Computed values

At the r2SCAN+SOC level, the HfZrN(100) surface (Pmn2$_1$, no. 31) (6.6 Å thick film) shows an electron work function of 3.14 eV. At the PBE level, the NaCl-type LaSe(110) surface (4.3 Å thick film) shows an electronic DOS in a window of about ±0.2 eV centered on the Fermi energy of 1.230 states/eV per atom.